Crystal & Space group & System & Functional & Surface energy [J/m2] \\
\hline
ordered In0.25Al0.75P & I-42m & (102)-oriented surface & r2SCAN & 0.95 \\